Q: What does harmonic transition-state theory on r2SCAN+rVV10//rev-vdW-DF2 give for the reaction HCOOH* → CHOH* + O* on Ir(211) precovered with 1.6 hfac per nm² (1.82 nm² cell, hfac: hexafluoroacetylacetonate) (remark: the same calculation in rev-vdW-DF2 missed its lab check on clean surfaces' barriers; any barrier to entering the layer is left out)?
A: The log10 of the reactive uptake coefficient at 300 °C, excluding site blocking by the layer is 0.0.

Q: What does harmonic transition-state theory on RPBE//rev-vdW-DF2 give for the reaction CH$_3$CH(CH$_3$)OH* → CH$_3$C(CH$_3$)OH* + H* on Rh(111) precovered with 1.3 hfac per nm² (1.57 nm² cell, hfac: hexafluoroacetylacetonate) (remark: any barrier to entering the layer is left out; may be too fast, as any rise to the separated fragments isn't counted)?
A: The log10 of the reactive uptake coefficient at 300 °C, excluding site blocking by the layer is -12.8.

Task: estimate the harmonic transition-state theory on RPBE//rev-vdW-DF2 result for the reaction SiCl4* → SiCl3* + Cl* on Si-terminated tetragonal MoSi2(112) precovered with 1.8 C6H6 per nm² (1.65 nm² cell) (remark: may be too fast, as any rise to the separated fragments isn't counted).
Answer: log10 of the reactive uptake coefficient at 300 °C, excluding site blocking by the layer -15.9

Q: What does harmonic transition-state theory on optB88-vdW//rev-vdW-DF2 give for the dissociation of adsorbed (CH3)2NNH2 to adsorbed N(CH3)2 and NH2 on the Ru(0001) surface with CH2CHCHCH2 preadsorbed at a coverage of 2.0 nm⁻² (slab area 1.02 × 10⁻¹⁴ cm² per cell) (remark: the same calculation in rev-vdW-DF2 missed its lab check on clean surfaces' barriers; any barrier to entering the layer is left out; may be too fast, as any rise to the separated fragments isn't counted)?
A: The log10 of the reactive uptake coefficient at 300 °C, excluding site blocking by the layer is 0.0.

Q: What does harmonic transition-state theory on rev-vdW-DF2 give for MoCl$_5$* → MoCl$_4$* + Cl* on Mo(321) precovered with 16.2 B/nm² (1.11 nm² cell) (remark: this method missed its lab check on clean surfaces' barriers; the search may have missed a lower arrangement of the layer; may be too fast, as any rise to the separated fragments isn't counted)?
A: The log10 γ at 300 °C, γ = reaction probability per gas-surface collision is 0.0.